According to GGA-PBEsol, ruthenium solute at the Σ9 (114)[1-10] coincidence-site-lattice symmetric tilt boundary in bcc tungsten (one solute atom per 0.85 nm²) (remark: only its sign in r2SCAN was checked against measurements) has a Rice-Wang embrittlement energy per solute atom, signed negative for embrittlers and positive for cohesion enhancers, solute at its lowest-energy site on either fracture surface of -0.17 eV. According to HSE, the Co interstitial in theta-alumina (in the lowest form on its migration path) (remark: a rival form or path lies close; not checked against measurements) has a relaxation volume of the defect with charge 0 of 11.8 Å3. According to ωB97M-V/SMD//B3LYP-D4, the first intermediate in the aqueous cleavage of the Si-C bond of SiF3-C6H5 (a cluster model of a low-k film, as made or after a plasma) by F⁻ (3 further explicit waters, etchant at 1 mol/L, associative path; at this point: adduct) has a Wiberg bond index of the Si–C bond to the leaving group of 0.73, a q_IAO(central Si) of 1.95 e and a leaving-carbon IAO charge of -0.45 e. According to HSE, a defect pair of a Mg-on-Al substitution and a C-on-N substitution in wurtzite aluminum nitride (No. 186) (charge -1, spin 1/2, about C3v symmetry, nucleus: Al with 4 N at 1.86 to 1.91 Å, 4.92 Å from the atom with the most spin, mean of 3 alike) has a quadrupole coupling constant C_Q(²⁷Al) of -1.97 MHz, an EFG asymmetry parameter η of 0.31, a site spin magnetisation (Voronoi-cell integration) of 0.002 electrons and a PAW-sphere p spin population of the atom of 0.001 electrons. At the RPBE + transition-state theory with a kT/h prefactor level, a regular Al-O bond near the interface of amorphous Al2O3 on amorphous Si3N4 (1.1 Å into the amorphous Al2O3 from interface 1, total charge 0, reaction: Al-O + H2 → Al-H + H-O) (remark: one path at one site in one model; not checked against measurements) shows a log10 of the forward rate constant (s⁻¹) from the ZPE-corrected barrier at 125 °C of -7.0, a log10 of the forward rate constant (s⁻¹) from the ZPE-corrected barrier at 400 °C of 1.4, a log10 k_r (s⁻¹, ZPE-corrected, T = 125 °C) of 8.8 and a log10 k_r (s⁻¹, ZPE-corrected, T = 400 °C) of 10.7. According to GGA-PBEsol, the band of the antisymmetric Si-C stretch of C bonded to four Si (mixed with the bend of SiH bonded to C and two Si; skeletal bend at C bonded to four Si; one mode per cell) at the reacting site after the step SiH2Cl2(g) → SiHCl2* + H* (at the two atoms of one dimer (bare Si and bare C)) on bare Si(001) slab with the (2×1) reconstruction (2.4 nm² cell) (remark: not checked against measurements; the product may have lower forms; less sure, as it couples to atoms that were held; rough, from few k-points) has a per-cell infrared absorption intensity summed over x and y in the surface plane of 1000 km/mol. According to TASK on r2SCAN geometries, the F-43m AlP host with magnesium incorporated at 3.12% of the aluminum lattice positions (7.6×10²⁰ cm⁻³) (periodic array of neutral dopants, at the undoped r2SCAN lattice, no spin-orbit coupling) (remark: not checked against measurements) has a depth of the Fermi level below the VBM (pristine host, same hole density, compensating jellium) of 0.132 eV. At the HSE level, a vacancy of O next to a vacancy of Si in ZrSiO4 (I41/amd) (charge -1, spin 1/2, about C1 symmetry, nucleus: Zr with 8 O at 2.00 to 2.40 Å, 2.15 Å from the atom with the most spin) (remark: this charge is never the stable one) shows a quadrupole interaction constant eQV_zz/h for zirconium-91 of 15.0 MHz, an EFG asymmetry parameter η of 0.29, a site spin magnetisation (Voronoi-cell integration) of -0.006 electrons, a PAW-sphere p spin population of the atom of 0.001 electrons and an integrated d spin density inside the atomic PAW sphere of -0.006 electrons. According to r²SCAN, a Zn atom (bonded to 4 O; 3.53 Å from the defect) at interstitial H (charge -1; as H on metal; nearest metals In at 1.9 Å, In at 2.0 Å, In at 3.0 Å, Zn at 3.5 Å and Zn at 3.6 Å) in a-In–Ga–Zn–O with cation ratio In:Ga:Zn = 2:1:3 (remark: not checked against measurements; a learned potential made the glass; usually not the lowest form at this charge; includes a lasting rearrangement of the glass; without the cell's charged background, about 0.2 eV higher per unit of positive charge; with the core hole its sign may differ) has an initial-state contribution to the Zn 1s binding energy shift from the average over Zn atoms in the defect-free film of -0.11 eV and a defect-induced initial-state shift in the Zn 1s binding energy of the same atom of -0.03 eV. According to GGA-PBEsol, the band of the wag of CH2 bonded to C and N (one mode per cell) at the reacting site before the step O-Hf(NEtMe)(OH)2* + H2O → O-Hf(OH)3* + HNEtMe (earlier: Hf(NEtMe)4 binds at O-H and loses NEtMe as HNEtMe, then H2O replaces the grafted group's NEtMe with OH, releasing HNEtMe (twice)) on α-cristobalite SiO2(101) surface with 4.9 single silanol groups per nm² (1.6 nm² cell) (remark: not checked against measurements) has an infrared band strength per cell for out-of-plane polarisation of 5.7 km/mol. According to r2SCAN+rVV10, polar orthorhombic (Pca21) Hf0.5Zr0.5O2 with Sr on 3.12% of the cation sites and W on 3.12% of the cation sites (stress-free, one quasi-random Hf15Zr15SrWO64 cell) has a Z*(Sr), mean of 2.64 e, a Z*(Hf), mean of 5.27 e, a Z*(Zr), mean of 5.33 e, a Z*(W), mean of 6.69 e and a Z*(O), mean of -2.63 e. At the ωB97X-D3(BJ) level, the reactant complex of the gas-phase ligand exchange Ti(N(CH3)2)4 + BCl3 → Ti(N(CH3)2)3Cl + BCl2N(CH3)2 (singlet) shows an interatomic distance R(Ti-N) for the bond cleaved during the reaction of 2.25 Å, a MBO(Ti–N) for the bond broken during the reaction of 0.35, an interatomic distance R(B-Cl) for the bond cleaved during the reaction of 1.89 Å, a MBO(B–Cl) for the bond broken during the reaction of 0.97, a distance between the Ti and Cl atoms that become bonded in the reaction of 2.82 Å and a Mayer bond order of the new Ti–Cl bond made by the reaction of 0.31. At the HSE06 ΔSCF on r2SCAN+rVV10 geometries level, a C atom (bonded to 3 H and C; one of 3 alike) of intact adsorbed NEt3 on (001)-oriented anatase TiO2 after surface hydroxylation (4.7 × 10¹⁴ terminal OH groups/cm²) (coverage 0.78 per nm²) (remark: not checked against measurements; the real surface's full reconstruction is left out; at best metastable, as a reacted form is lower) shows a core-level C 1s binding-energy shift (relative to C bonded to 3 H and C in gaseous NEt3) of -0.29 eV. According to RPBE, Cu substituting for W at the coincidence interface of tetragonal WSi2(110) with Si-terminated 3C-SiC(111) (one solute atom per 0.71 nm², matched at 4:9 surface cells, rotated by 0.2°, SiC strained by -1.7% and -2.5%) (remark: not checked against measurements; an idealized interface, with no sites tried inside the SiC) has a minimum segregation energy over all sites, relative to a substitutional site in bulk WSi2 (negative if bound) of -1.62 eV. At the rev-vdW-DF2 level, a WSe2/MoSe2/WSe2 trilayer with AbA BcB CbC stacking (bottom to top) (sites lettered from the bottom, anions in capitals, strained to a common lattice) (remark: not checked against measurements; sensitive to the choice of valence shells) shows an interlayer adhesion energy per interface of 22.83 meV Å⁻². According to rev-vdW-DF2, the band of the C-H stretch of CH2 bonded to C and two Mo (the higher in wavenumber of 2 such; one mode per cell) at the reacting site after the step Et* → CH2=CH2* + H* (earlier: Et is adsorbed alone) on Mo(110) with no preadsorbed species (1.1 nm² cell) (remark: the product may have lower forms) has an avg. bond length (stretching bonds) of 1.099 Å. According to r2SCAN+rVV10, layered hexagonal (held flat) AlN with C on 2.08% of the anion sites and O on 2.08% of the anion sites (stress-free, Al48CN46O cell) (remark: not checked against measurements) has an energy referenced to the wurtzite polymorph of 208.9 meV per formula unit. At the r²SCAN level, a Re-on-Ir substitution in iridium monosilicide (IrSi) (No. 62) (remark: not checked against measurements) shows a solution energy of Re relative to bulk Re and bulk Ir of 1.46 eV. According to LAK on r2SCAN geometries, an O atom (bonded to 3 In; 3.73 Å from the defect) at interstitial H (charge -1; as H on metal; nearest metals Zn at 1.7 Å, In at 2.0 Å, Zn at 2.5 Å, Zn at 3.2 Å and In at 3.3 Å) in amorphous indium-zinc oxide (5:1 In:Zn) (remark: such values missed their lab check; a learned potential made the glass; usually not the lowest form at this charge) has a ¹⁷O NMR quadrupolar coupling parameter C_Q of 3.65 MHz. At the ωB97M-V/SMD//B3LYP-D4 with no outer waters and a literature proton hydration energy level, the reaction [Cd(C2H6O7P2)(H2O)4](aq) ⇌ [Cd(C2H5O7P2)(H2O)4]⁻(aq) + H⁺(aq) (ligand, in any protonation state: 1-hydroxyethane-1,1-diphosphonate) (remark: this method missed its lab check; the method's mean absolute error on like measurements is 4.1 log units) shows a pKa value at 25 °C of 5.3 and a standard Gibbs energy of reaction (Δ_rG°) at 25 °C of 30.4 kJ/mol. At the PBE0-D3(BJ)//ωB97X-D3(BJ) level, an intermediate of the gas-phase reaction Ru(C2H5)Cp(CO)2 + Si(OH)3(Si(OH)3) → Ru(Si(OH)3)(C2H5)(CO)2 + Si(OH)3(cyclo[CHCHCHCHCH]) (singlet, whose only reacting bonds are the old Ru-C and the new Ru-Si; second reactant: a molecular model of an oxygen vacancy, which is an Si-Si bond; surface modeled: silica) (remark: not checked against measurements) shows a 298 K enthalpy referenced to the isolated reactants of 103.9 kJ/mol. At the r2SCAN+rVV10 level, Re_2 on ML 1T-HfS2 (lowest form found, unreacted with the surface) (remark: this method missed its lab check; rests on an intact structure that is metastable against reacting with the surface) shows a cluster binding energy per atom vs. separated adatoms on the surface (positive = bound) of -0.16 eV, a ΔE for detaching one adatom to infinite separation on the surface of -0.33 eV, a formation energy per atom relative to the bulk metal of 4.28 eV and a per-atom atomisation energy of the adsorbed cluster into gas-phase atoms, leaving the clean slab of 3.68 eV. At the DD-r2SCAN level, a zirconium–oxygen divacancy in ordered Hf0.5Zr0.5O2 (No. 7) (on the O site with 2 Hf + 1 Zr neighbours at a mean 2.11 Å, net spin 1 μB at charge +1 and 0 μB at charge 0, in a metastable form at charge 0) (remark: such values missed their lab check) shows a vertical emission energy for radiative electron capture at charge state +1 of 2.78 eV and a Franck-Condon photoionization energy for electron release from charge 0 of 5.99 eV. According to r2SCAN ΔSCF, an O atom (neighbours Zn at 1.86 Å (which has 4 O), Zn at 1.92 Å (4 O), In at 1.99 Å (4 O); 2.61 Å from the defect) at interstitial H (charge -1; as H on metal; nearest metals Zn at 1.7 Å, Zn at 1.8 Å, In at 3.0 Å, Ga at 3.0 Å and In at 3.2 Å) in a-In–Ga–Zn–O with cation ratio In:Ga:Zn = 2:1:2 (remark: not checked against measurements; a learned potential made the glass; usually not the lowest form at this charge; without the cell's charged background, about 0.2 eV higher per unit of positive charge) has a ΔE_B(O 1s) with respect to the pristine-film O average of -0.10 eV. At the HSE06 on r2SCAN geometries level, a Ga atom (bonded to 4 O; to 5 O without the defect; 2.02 Å from the defect) at an O vacancy (charge +2; the missing O was bonded to 1 In and 2 Ga; nearest metals Ga at 2.0 Å, Ga at 2.3 Å, In at 2.5 Å, Ga at 2.9 Å and Ga at 3.1 Å) in amorphous indium-gallium oxide (1:2 In:Ga) (remark: such values missed their lab check; a learned potential made the glass) shows a ⁷¹Ga quadrupolar coupling constant C_Q of 16.3 MHz. At the RPBE on r2SCAN geometries level, an added Sb atom in a-Cu50Zr50 (relaxed from the largest voids, mean over sites) (remark: the same calculation in r2SCAN missed its lab check; a learned potential made the glass; other atoms move most in some hops; single hops understate the barrier to diffusion) shows an E_m of the easiest single hop of 0.92 eV. According to LAK on r2SCAN geometries, R3m-structured InGaZnO4 with 7.7×10²⁰ I atoms per cubic centimeter in place of 1.56% of its O atoms (crystal with Ga and Zn in separate layers, periodic array of neutral dopants, site beside 1 Ga and 3 Zn, at the undoped r2SCAN lattice, no spin-orbit coupling) (remark: not checked against measurements) has a number of conduction electrons per impurity atom of 1. At the HISS level, Sr on La's site in hexagonal La2O3 (P-3m1) (net spin 1 μB at charge 0 and 0 μB at charge -1) (remark: the same atoms are lower as another defect; such values missed their lab check) shows a vertical emission energy for radiative electron capture at charge state 0 of 3.70 eV. At the r2SCAN+rVV10//rev-vdW-DF2 level, the reaction RhCp(CO)2* → Rh(CO)2* + (Cp)* on Rh(211) precovered with 7.9 O per nm² (1.78 nm² cell) (remark: the same calculation in rev-vdW-DF2 missed its lab check on clean surfaces' barriers; the layer rearranges into a higher form than its reference, and a lower one may exist; the slab's lower magnetic state isn't used) shows a transition-state energy relative to the gas-phase reactant of -2.17 eV. At the r²SCAN level, zirconia (ZrO2) (No. 29) (polar orthorhombic structure, axes b < c < a, in tension along [010], other stresses relaxed) shows a Young's modulus E in the linear elastic regime of 314 GPa. At the DD-PBE0 level, oxygen interstitial in a-In2O3 (at a site where it rests at charge 0 as a peroxide ion, with O bonded to In at 2.17 Å, In at 2.46 Å, In at 2.46 Å, and O bonded to In at 2.12 Å, In at 2.22 Å) (remark: a learned potential made the glass; not checked against measurements, and a related check on crystals missed; a single hole may be bound too weakly; one site in one model; may include the glass's own relaxation; includes a lasting rearrangement of the glass) shows an E_CBM - E(0/−) of 0.72 eV and an E(0/−) - E_VBM of 1.94 eV. According to RPBE//r2SCAN+rVV10, the reaction O-H* + O-BCl2* → (O)2BCl* + HCl (later ligand exchange; following O-H* + BCl3 → O-BCl2* + HCl; the grafted B is bonded to two O of the surface) on hydroxylated m-HfO2(001) (7.6 bridging OH nm⁻²) (1.06 nm² cell) (remark: r2SCAN+rVV10 missed its lab check on barriers; a lower path may exist; the path ends above the lowest product, and the step's own rise may be far lower; the products lie above the transition state; the saddle covers only part of the step) has an overall barrier for reaction and desorption, taken as the largest uphill energy difference from any earlier to any later state of 0.82 eV.